First-principles data

Antimony-121 Mössbauer spectra of Zn$_{4}$NaSb$_{3}$ (P6$_{3}$/mmc, hexagonal) was studied in DFT-r2SCAN, where its mean isomer shift against InSb equals 0.64 mm/s.

Mn$_{3}$OF$_{5}$ (P$\bar{1}$, triclinic) was studied in r2SCAN+U, where its formation energy equals -2.7 eV per atom.

Within r2SCAN+U, GdCrF6 (R-3) is found to have a magnetisation of 0.38 T.

Bi$_{3}$Sc$_{5}$S (P6$_{3}$/mcm, hexagonal) was studied in DFT-r2SCAN, where its shear modulus equals 42.8 GPa, its Young's modulus equals 108 GPa, its Poisson ratio equals 0.26, its density equals 7.24 g/cm³, its hydrostatic bulk modulus equals 74.2 GPa and its universal anisotropy index equals 0.13.

GaAu$_{5}$Cu$_{2}$ (I4/mmm, tetragonal) was studied in DFT-r2SCAN, where its absorption of a small sphere in water (400 to 700 nm) equals 23 μm²/μm³ and its absorption of a small sphere in water (700 to 1350 nm) equals 2.5 μm²/μm³.

UCs$_{2}$S$_{3}$ (C2/m, monoclinic) was studied in DFT-HSE06, where its calculated least direct gap equals 2.58 eV.

Ag$_{2}$Cu$_{5}$ (I4/mmm, tetragonal) was studied in DFT-r2SCAN, where its mean interband ε2 from 800 to 2500 nm equals 8.5.

Within r2SCAN+U, PtFeO$_{4}$ (Cmmm, orthorhombic) is found to have a log moment slope with log volume of 0.73 and a hydrostatic bulk modulus of 192 GPa.

Within DFT-r2SCAN, MgNiRhGa (F-43m) is found to have an absorption of a small sphere in water (400 to 700 nm) of 22 μm²/μm³ and an absorption of a small sphere in water (700 to 1350 nm) of 6.9 μm²/μm³.

Co$_{2}$Sm$_{3}$Ge$_{3}$ (Cmcm, orthorhombic) was studied in DFT-r2SCAN, where its electrons per atom (filled shells, Ge 4p) equals 3.1 and its band centre from the Fermi level (filled shells, Ge 4p) equals -2.54 eV.

Within r2SCAN+U, Sr2NiFeO6 (Fm-3m) is found to have a formation energy of -2.0 eV per atom.

GaCu$_{3}$Sr (Imma, orthorhombic) was studied in DFT-r2SCAN, where its electrons per atom (filled shells, Cu 3d) equals 9.8, its band centre from the Fermi level (filled shells, Cu 3d) equals -3.13 eV, its electrons per atom (filled shells, Ga 4s) equals 1.5, its band centre from the Fermi level (filled shells, Ga 4s) equals -6.64 eV, its electrons per atom (filled shells, Ga 4p) equals 3.1 and its band centre from the Fermi level (filled shells, Ga 4p) equals -2.48 eV.

WCrSr$_{2}$O$_{6}$ (I4/mmm, tetragonal) was studied in r2SCAN+U shifted to the HSE06 gap, where its calculated onset above band gap equals 1.90 eV, its onset of direct absorption at 10 per μm equals 3.04 eV, its direct absorption at 589 nm equals 0.11 per μm and its efficiency of an ideal solar cell 0.5 μm thick by direct absorption equals 2.6 %.

Antimony-121 Mössbauer spectra of ZnNi$_{4}$Sr$_{2}$Sb$_{3}$ (P$\bar{4}$m2, tetragonal) was studied in DFT-r2SCAN, where its mean isomer shift against InSb equals 1.84 mm/s.

Within r2SCAN+rVV10, BiScIn2S6 (P21/m) is found to have a bulk modulus of 37 GPa.

Within r2SCAN+U, Ta$_{2}$CrZn$_{2}$O$_{8}$ (P$\bar{1}$, triclinic) is found to have a bulk modulus of 127 GPa.

SnAgCa (P$\bar{6}$m2, hexagonal) was studied in DFT-r2SCAN, where its nearest neighbours (Ag–Sn) equals 2.79 Å and its nearest neighbours (Ca–Ag) equals 3.33 Å.

Within DFT-r2SCAN, GaFeTi$_{2}$ (P4/mmm, tetragonal) is found to have a mean Bader charge (Ti) of 1.16 e, a mean Bader charge (Fe) of -1.19 e and a mean Bader charge (Ga) of -1.12 e.

Within r2SCAN+rVV10, BaIn2As2 (R-3m) is found to have a sunlight absorbed by an opaque piece of 62 %, a daylight through a 10 nm film of 32 %, a width of hyperbolic range of 0.00 eV and a mean interband ε2 from 800 to 2500 nm of 1.9.

Within r2SCAN+U+rVV10, CrCoI$_{6}$ (C2/c, monoclinic) is found to have a calculated band gap of 0.0 eV.

Within DFT-r2SCAN, Ti4TaRh3 (P4/mmm) is found to have a wavelength (dip in reflectance) of 520 nm and a reflectance (dip in reflectance) of 46 %.

Within DFT-r2SCAN, Cu$_{4}$MgSr$_{2}$Ge$_{3}$ (P$\bar{4}$m2, tetragonal) is found to have a field gradient Vzz (Sr) of 2.73 ×10²¹ V/m², a field gradient's asymmetry (Sr) of 0.03, a quadrupole coupling size (Sr) of 20.1 MHz, a highest NQR line (Sr) of 3.36 MHz, a field gradient Vzz (Mg) of 0.97 ×10²¹ V/m² and a field gradient's asymmetry (Mg) of 0.00.

Within DFT-r2SCAN, Hf5TaSi4 (P4/m) is found to have a nearest neighbours (Si–Si) of 2.43 Å, a nearest neighbours (Hf–Si) of 2.69 Å and a nearest neighbours (Ta–Si) of 2.72 Å.

Within DFT-r2SCAN, YIr2CuB (P4/mmm) is found to have an elastic constant (C11) of 413 GPa, an elastic constant (C12) of 135 GPa, an elastic constant (C13) of 90.8 GPa, an elastic constant (C33) of 323 GPa, an elastic constant (C44) of 19.7 GPa and an elastic constant (C66) of 103 GPa.

Within DFT-r2SCAN, TaWMo6 (P4/mmm) is found to have a bulk modulus of 270 GPa.

Within DFT-r2SCAN, Bi$_{4}$Pd$_{5}$ (I4/m, tetragonal) is found to have a nearest neighbours (Pd–Bi) of 2.75 Å and a nearest neighbours (Pd–Pd) of 2.86 Å.

Ga$_{16}$Pt$_{9}$La$_{2}$ (Immm, orthorhombic) was studied in DFT-r2SCAN, where its electrons per atom (filled shells, La 5d) equals 2.1, its band centre from the Fermi level (filled shells, La 5d) equals -2.84 eV, its electrons per atom (filled shells, La 4f) equals 0.2, its band centre from the Fermi level (filled shells, La 4f) equals -1.88 eV, its electrons per atom (filled shells, Pt 5d) equals 8.9 and its band centre from the Fermi level (filled shells, Pt 5d) equals -3.96 eV.

PtZnBi (F-43m) was studied in DFT-r2SCAN, where its permittivity at 633 nm (ε1) equals 2.4 and its permittivity at 633 nm (ε2) equals 18.

Within r2SCAN+U, usovite-type V$_{2}$MnCaBa$_{2}$F$_{14}$ is found to have a volume of 14 Å³ per atom.

Within r2SCAN+rVV10, Ca(SCN)$_{2}$·2H$_{2}$O (Pnma, orthorhombic) is found to have an electrons per atom (filled shells, C 2p) of 2.1, a band centre from the valence band top (filled shells, C 2p) of -3.96 eV, an electrons per atom (filled shells, O 2p) of 5.0, a band centre from the valence band top (filled shells, O 2p) of -5.65 eV, an electrons per atom (filled shells, N 2p) of 3.7 and a band centre from the valence band top (filled shells, N 2p) of -3.35 eV.

Sr2PdAu7 (P-4m2) was studied in DFT-r2SCAN, where its wavelength (dip in reflectance) equals 410 nm and its reflectance (dip in reflectance) equals 40 %.

Within DFT-HSE06, CoCuKCl$_{5}$ (C2/c, monoclinic) is found to have a calculated least direct gap of 2.26 eV.